HoPt2Ge2 in P4/nmm, No. 129 | GGA-PBE | energy of formation -0.84 eV per atom
Li2Ce2MgIr2 in Cmmm | r2SCAN meta-GGA | energy of formation -0.42 eV per atom
LiUF6 in R-3, No. 148 | r2SCAN+rVV10 | energy of formation -3.70 eV per atom
PbPtF6 in R-3m | r2SCAN meta-GGA | energy of formation -1.99 eV per atom